{"compound": "a-In-Zn-O (cation ratio In:Zn = 1:2)", "system": "Zn atom (with a share of the trapped electrons; neighbours O at 1.99, 2.00 and 2.02 Å; nearest metal Zn at 2.48 Å; 1.78 Å from the defect) at an O vacancy (charge 0; the missing O was bonded to 4 Zn; nearest metals Zn at 1.6 Å, Zn at 1.7 Å, Zn at 1.8 Å, Zn at 2.4 Å and Zn at 3.4 Å)", "method": "r2SCAN ΔSCF", "remark": "not checked against measurements; a learned potential made the glass", "core-level Zn 2p binding-energy shift (relative to its element's mean in the defect-free film) [eV]": -0.05}
{"compound": "amorphous In-Zn oxide (In:Zn = 1:5)", "system": "Zn atom (with a share of the trapped electrons; neighbours O at 2.00, 2.04 and 2.07 Å; nearest metal Zn at 2.82 Å; 1.68 Å from the defect) at an O vacancy (charge 0; the missing O was bonded to 4 Zn; nearest metals Zn at 1.7 Å, Zn at 1.8 Å, Zn at 1.9 Å, Zn at 2.1 Å and Zn at 3.2 Å)", "method": "LAK ΔSCF on r2SCAN geometries", "remark": "not checked against measurements; a learned potential made the glass; it may ionize in a larger cell", "core-level Zn 2p binding-energy shift (relative to its element's mean in the defect-free film) [eV]": 0.13}